1. K$_{3}$LiCuSiAs$_{3}$ (P2$_{1}$/m): r2SCAN+rVV10 formation energy -0.5 eV per atom
2. RbAuAl$_{2}$Te$_{4}$ (P1): r²SCAN shear modulus 5 GPa, Young's modulus 13 GPa